Simulation summary

crystal, space group, case, functional, remark, result
Ba1 Hf1 S3, #167, -, PET-MAD-S 1.6 (machine-learned potential), -, energy of formation -2.2 eV/atom
In4PAs2Sb, I-4, "neutral As-on-Sb antisite, 32-atom cell, from the pure elements", DFT-PBEsol, -, defect formation energy -0.3 eV
Li1 Na2 P1 Se4, #82, "(100) facet, film thickness 10.7 Å", HISS, -, calculated smallest direct gap 3.000 eV
CrIr2, P-62m, -, PET-OMat-S (machine-learned potential), -, lowest optical phonon at the zone centre (negative if imaginary) 90.97 cm⁻¹
Co8 P8 Se3 Te5, #1, -, SevenNet-0 (machine-learned potential), -, energy of formation -0.4 eV/atom
Al2 O1 Sc6, #225, -, hybrid DFT (HSE06), -, density of states within about 0.4 eV of the Fermi level 0.797 states/eV per atom
Al8 In1, #139, "neutral Al-site vacancy (next to 11 Al and 1 In), Al-rich limit, 27-atom supercell", r²SCAN+SOC, doubtful, defect formation energy 0.4 eV
Ca1 Hf2 Ir2, #139, -, DFT-PBEsol, -, volume 22 Å³/atom